compound & symmetry & case & method & remark & result \\
\hline
the gas-phase reaction Hf(NMe2)3(NEtMe) → HfH(NMe2)3 + MeN=CHMe & - & - & PBE0-D3(BJ) & not checked against measurements & ΔH(298 K) of reaction 178.8 kJ mol⁻¹; entropy of reaction, ΔS$_{rxn}$ (T = 298 K, P = 1 bar) 172 J/(mol K) \\
(010) facet of monoclinic Hf$_{0.5}$Zr$_{0.5}$O$_{2}$ (space group P21/c) & - & with water at a chemical potential of -1.0 eV from a free molecule's energy at 0 K, lowest termination found & r²SCAN+rVV10 & this method missed its lab check & surface energy 1.04 J/m² \\
amorphous SiO$_{2}$ with 4.1×10¹⁴ OH/cm² & - & reaction [C5H13O2Si]* + Ru(tmm)(CO)3 → [C5H13O2Si]Ru(tmm)(CO)2* + CO (Ru(tmm)(CO)3 = tricarbonyl(trimethylenemethane)ruthenium) at a full inhibitor layer of trimethoxy(propyl)silane (bound by Si(nPr)(OMe)3 + H* → SiC5H13O2* + CH4O; 2.8 per nm²), less one molecule per cell,, supercell area of 1.45 nm² & r²SCAN+rVV10 & an unconfirmed saddle; one patch of a glass that a learned potential made; the slab has a lower form & Bader atomic charge of the O atom taking part in the reaction, at the transition state -1.42 e; Bader atomic charge of the Ru atom taking part in the reaction, at the transition state 0.88 e; Bader atomic charge of the C atom taking part in the reaction, at the transition state 1.14 e \\
interstitial oxygen in amorphous gallium zinc oxide (Ga:Zn = 1:5) & - & Fermi level at the CBM, chemical potential set by ½O$_{2}$, site forming a peroxide-type O–O dimer in the 0 charge state, with Zn neighbors at 2.03 and 2.04 Å from one atom and 1.90 and 2.16 Å from the other & HISS & a learned potential made the glass; not checked against measurements, and a related check on crystals missed; one site in one model & ΔE$_{f}$ (charge 0) 0.85 eV; ΔE$_{f}$ (charge -2) -2.67 eV \\
clean (0001) facet of Ru & - & reaction Ti(NMe2)4 → Ti(NMe2)3* + NMe2* (Ti(NMe2)4 = tetrakis(dimethylamido)titanium) at a full inhibitor layer of acetic acid (bound by AcOH → C2H3O2* + ½ H2; 7.6 per nm²), less one molecule per cell,, 1.57 nm² supercell, gas pressure 10 Pa & transition-state theory on rev-vdW-DF2//r²SCAN+rVV10 & not checked against measurements; a surface atom is drawn up, over an unknown barrier; from a constrained structure, not a true saddle; with estimated vibrations & decadic logarithm of the rate coefficient in s⁻¹ for reaction out of the adsorbed state at 250 °C -52.3 \\
monoclinic hafnium oxide & - & Be atom occupying a Hf lattice site, overall spin moment 1 μB when the defect charge is -1, 0 μB when it is -2 & HSE06 & it has rearranged away from the named sites; one charge is never the lowest (negative U); such energies were too low in their lab check & classical (Franck-Condon) emission energy for radiative electron capture at charge -1 3.25 eV \\
surface reaction (CH$_{3}$)$_{3}$CNH$_{2}$_ads → CH$_{3}$C(CH$_{2}$)(CH$_{3}$)NH$_{2}$_ads + H_ads on single-crystal Cu(111) & - & - & RPBE//rev-vdW-DF2 & - & intrinsic activation energy of the surface step, from the adsorbed reactant 1.77 eV; TS energy vs. gas-phase reactant 1.80 eV \\
zinc-blende GaAs & F-43m & W on Ga's site & DD-RSH-CAM & - & most positive stable charge state 1 e; lowest stable defect charge state -1 e \\
hydrogenated amorphous silicon, with 10% H (modelled as H12Si108) & - & one CH4 molecule, at one cell's bottleneck, in a ring of 9 Si atoms, centred 1.64 Å from the nearest atom of the undisturbed glass, closest contact H to H 1.96 Å, at the transition state & r²SCAN+rVV10 & a learned potential made the glass; bonds of the glass change; a lower path may be missing & net Bader charge on the molecule -0.11 e; maximum bond length in the molecule 1.087 Å; maximum host-atom displacement 1.82 Å; host strain energy 4.15 eV \\
gas-phase dissociation CuCp(CO)⁺ → Cu(CO)⁺ + Cp & - & - & ωB97M-V//ωB97X-D3(BJ) & not checked against measurements & fragmentation energy at 0 K 2.47 eV \\
MgCp2 adsorbed on bare Si0.5Ge0.5(100), with buckled dimers (p(2×2)) & - & adsorbed without dissociation, 0.82/nm² & ωB97M-V//r²SCAN+rVV10 & the same calculation in r2SCAN+rVV10 missed its lab check; partly dissociated, with a bond stretched by over 18%; one random arrangement of the alloy & E$_{ads}$ (negative for stable adsorption) -2.10 eV \\
alpha-alumina & R$\bar{3}$c & H in an interstitial position complexed with an Al-site vacancy, charge -2, atom: Al with 6 O at 1.84 to 1.98 Å, 2.5 Å from the defect & PBEsol ΔSCF on r²SCAN geometries & such values missed their lab check, which had only other elements & Al 2p binding energy shift with respect to the pristine bulk -1.37 eV \\
amorphous WO$_{3}$ with 4.1 OH/nm² (model of the native oxide on W) & - & reaction butanal → C4H7O* + H* (as an enolate), supercell area of 1.46 nm² & r²SCAN+rVV10 & one patch of a glass that a learned potential made & d$_{TS}$(H–O) of the bond formed in the reaction 1.27 Å; d$_{TS}$(O–W) of the bond formed in the reaction 2.10 Å; C–H separation at the saddle point for the bond that breaks 1.38 Å; lower limit on the imaginary-mode wavenumber at the TS 1125 cm⁻¹ \\
Si at the coincidence interface of Al(111) with Ti-terminated TiN(111) & - & one solute atom per 0.90 nm², matched at 13:12 surface cells, rotated by 16.1°, TiN strained by -1.7% and -1.7% & r²SCAN & this method missed its lab check; an idealized interface, with no sites tried inside the TiN; the fracture surfaces are metastable; the conductor would break within itself first & Rice-Wang change in work of separation per solute atom, solute on the Al fracture surface (negative if embrittling) 0.38 eV; change in work of separation per area for cleavage that leaves the solute on aluminum 0.07 J/m2 \\
the gas-phase reaction Si(CH3)2(N(CH3)2)2 + Si(OCH3)(OSiH3)3 → Si(CH3)2(N(CH3)2)(OSi(OSiH3)3) + N(CH3)3 & - & second reactant: a molecular model of a methoxy group; surface modeled: silica & ωB97M-V//ωB97X-D3(BJ) & not checked against measurements & molar reaction enthalpy Δ$_{r}$H at T = 298 K -122.4 kJ mol⁻¹; ΔG$_{r}$ at 1 bar and 100 °C -97.6 kJ mol⁻¹; ΔG$_{r}$ at 1 bar and 200 °C -92.6 kJ mol⁻¹; ΔG$_{r}$ at 1 bar and 300 °C -87.9 kJ mol⁻¹; ΔG$_{r}$ at 1 bar and 400 °C -83.4 kJ mol⁻¹ \\
amorphous Si$_{3}$N$_{4}$, surface groups: 4.3 NH$_{2}$/nm² + 4.3 NH/nm² & - & bis(tert-butylimido)bis(dimethylamido)molybdenum adsorbed on a full inhibitor layer of acetylacetone (enol) (bound by Hacac + NH2* → C5H7O2* + NH3; 3.4 per nm²), less one molecule per cell,, supercell area of 1.16 nm² & r²SCAN+rVV10 & not checked against measurements; crowded by its periodic images; one patch of a glass that a learned potential made; the slab has a lower form & molecular adsorption energy (negative if bound) -0.89 eV \\
a-InGaZnO$_{4}$ (low density, 4.75 g/cc) & - & Ga atom (bonded to 4 O; 3.70 Å from the defect) at an O vacancy (charge +2; the missing O was bonded to 1 In and 2 Zn; nearest metals In at 2.3 Å, Zn at 2.5 Å, Zn at 2.8 Å, Ga at 3.2 Å and Ga at 3.4 Å) & r²SCAN & not checked against measurements; a learned potential made the glass; without the cell's charged background, about 0.2 eV higher per unit of positive charge; with the core hole its sign may differ & initial-state contribution to the Ga 1s binding energy shift from the average over Ga atoms in the defect-free film 0.09 eV; initial-state chemical shift of the Ga 1s XPS binding energy from the same atom's defect-free value 0.21 eV \\
the aqueous cleavage of the P-O bond of PO(OH)2-OSi(OH)3 (a cluster model of phosphosilicate glass) by water (helped by H3PO4) & - & 3 further explicit waters, etchant at 1 mol/L, associative path & LC-ωPBE-D3(BJ)/SMD//B3LYP-D4 & this method missed its lab check & complexation free energy at 25 °C (reactant complex minus separated reactants) -4.3 kJ mol⁻¹; ΔG$_{TS1}$ vs. isolated reactants (P–O bond making plus 2 H transfers, T = 25 °C) 90.7 kJ mol⁻¹; free energy of the adduct intermediate relative to the isolated reactants at 25 °C 77.7 kJ mol⁻¹; free energy at 25 °C of the transition state TS2 for P–O cleavage with 2-fold H transfer relative to the reactants at infinite separation 97.7 kJ mol⁻¹; relative free energy of the product complex (PC) at 25 °C, with the sum of the isolated reactants set to zero -8.2 kJ mol⁻¹ \\
tetragonal Nb$_{3}$Be$_{2}$ & P4/mbm & monocrystalline, zero surface specularity, mean over crystallographic orientations & PBEsol + a Boltzmann size-effect model & not checked against measurements; its bulk resistivity comes from a calculation that missed its lab check & resistivity of a 5 nm wide square wire at 295 K 60.0 μΩ-cm; resistivity of a 10 nm wide square wire at 295 K 50.3 μΩ-cm; resistivity of a 20 nm wide square wire at 295 K 45.7 μΩ-cm; resistivity of a 50 nm wide square wire at 295 K 43.1 μΩ-cm \\
reaction of W(C$_{6}$H$_{6}$)$_{2}$(g) with Si$_{2}$H$_{6}$(g) to give WSi$_{2}$(s), 6 C$_{2}$H$_{2}$(g) and 3 H$_{2}$(g) & - & - & optB88-vdW//rev-vdW-DF2 & this method missed its lab check, putting depositions too far uphill & ΔE$_{el}$ for the reaction 10.33 eV; ΔG at 200 °C with each gas at 1 bar 4.60 eV; ΔG at 300 °C with each gas at 1 bar 3.54 eV; ΔG at 400 °C with each gas at 1 bar 2.46 eV \\
gas-phase dissociation ReO3Me → ReO2Me + O & - & - & ωB97M-V//ωB97X-D3(BJ) & not checked against measurements & D_0 6.35 eV \\
gaseous CF3OCF=CF2⁺ & - & doublet, cation of: perfluoro(methyl vinyl ether) & ωB97X-D3(BJ) & - & maximum Hirshfeld atomic spin population for F 0.10; minimum Hirshfeld spin population on any C atom 0.01; maximum Hirshfeld atomic spin population for C 0.35; Hirshfeld spin density on O 0.15 \\
second intermediate in the aqueous cleavage of the Si-N bond of Si(NH2)2(OH)-NHSiH3 (a cluster model of silicon nitride) by NH2OH (by its O) & - & 3 further explicit waters, etchant at 1 mol/L, associative path; at this point: adduct & ωB97M-V/SMD//B3LYP-D4 & - & Wiberg bond index of the Si–N bond to the leaving group 0.76; q$_{IAO}$(central Si) 1.76 e; intrinsic atomic orbital (IAO) charge of the departing nitrogen -1.18 e \\
intermediate of the gas-phase silylation Ir(acac)(CO)2 + Si2H6 → Ir(SiH3)(CO)2 + SiH3OC(CH3)(CHC(CH3)(O)) & - & singlet, whose only reacting bonds are the old Ir-O and the new Ir-Si; acac: acetylacetonate & PW6B95-D3(BJ)//ωB97X-D3(BJ) & not checked against measurements & enthalpy relative to the separated reactants at 298 K -56.2 kJ mol⁻¹ \\
gas-phase CHFI$_{2}$ fragmenting into CHI$_{2}$ and atomic fluorine & - & - & r²SCAN-D4//ωB97X-D3(BJ) & not checked against measurements & D_0 4.32 eV \\
reaction Nb(CH3O)5(g) + 2 SiH3CH3(g) → NbSi2(s) + 5 HCHO(g) + 9/2 H2(g) + 2 CH4(g) & - & - & r²SCAN+rVV10//rev-vdW-DF2 & this method missed its lab check, putting depositions too far uphill & ΔE$_{el}$ for the reaction 7.54 eV; ΔG at 200 °C with each gas at 1 bar 1.52 eV; ΔG at 300 °C with each gas at 1 bar 0.47 eV; ΔG at 400 °C with each gas at 1 bar -0.58 eV \\
a Si dangling bond (backed by two Si and one O) with Sb in place of the Si near the interface of HfO2 on Si(001) & - & 0.5 Å into the Si from interface 1, the upper (001) face of Si against HfO2 & r²SCAN & one site in one model; one charge is only metastable; the same calculation in HSE06 missed its lab check & Fermi energy relative to the Si VBM at which charge states 0 and -1 are equally stable 0.86 eV; Fermi energy relative to the Si VBM at which charge states 0 and -2 are equally stable 0.87 eV; Fermi energy relative to the Si VBM at which charge states -1 and -2 are equally stable 0.88 eV \\
β-Ga2O3 & C2/m & W on Ga's site, charge +3, on the Ga site with 6 O at 1.94 to 2.07 Å, atom: O with 1 W at 1.94 Å and 3 Ga at 1.95 to 2.26 Å, 1.9 Å from the defect & r²SCAN ΔSCF & such values missed their lab check & oxygen 1s core-electron binding energy minus its value at the same site in the defect-free lattice 1.57 eV; O 1s core-level binding energy shift relative to the average over O sites in the perfect crystal 1.67 eV; initial-state component of the oxygen 1s XPS chemical shift, referenced to the same crystallographic site in the defect-free host 1.83 eV; core-hole screening component of the oxygen 1s XPS chemical shift vs. the same crystallographic site in the defect-free crystal -0.26 eV \\
reaction H2* + Br* → HBr* + H* on Si-terminated hexagonal MoSi2(10-11) & - & - & harmonic transition-state theory on RPBE//rev-vdW-DF2 & DFT didn't follow the whole path & log10 of the site-normalized backward rate constant in s⁻¹ at unit coverages, 300 °C 7.0 \\
transition state in the aqueous cleavage of the Ge-H bond of GeH(GeH3)2-H (a cluster model of germanium) by HF with acetic acid & - & 3 further explicit waters, etchant at 1 mol/L, its parts already together, direct path with no adduct; at this point: Ge-F forms, Ge-H breaks and 5 H transfers & B3LYP-D4/C-PCM & - & interatomic distance r(Ge-H) for the bond to the departing group 1.813 Å; magnitude of the imaginary frequency ν‡ 1072 cm⁻¹; Ge-F distance (forming bond) 2.074 Å; angle of the bond being formed to the leaving-group bond 175 degrees \\
monoclinic zirconia & P2$_{1}$/c & O-site vacancy complexed with a Si atom occupying a Zr lattice site, most stable configuration of each charge state & HSE06 & its two charges lie on unlike sites or axes; not checked against measurements & (2+/0) thermodynamic transition level above the valence band edge 4.10 eV; pressure coefficient of ε(+2/0) − E$_{V}$ 12 meV/GPa; pressure derivative of the (+2/0) level depth below the conduction-band minimum -15 meV/GPa \\
HfO$_{2}$ in the P21/c phase with Zr/(total cations) = 75% and the dopants filling adjacent cation sheets one at a time perpendicular to the polar cell's a axis & - & Zr$_{24}$Hf$_{8}$O$_{64}$ supercell, cell shape and volume relaxed to zero stress & r²SCAN & not checked against measurements & average ion-clamped dielectric constant ε$_{∞}$ 4.78 \\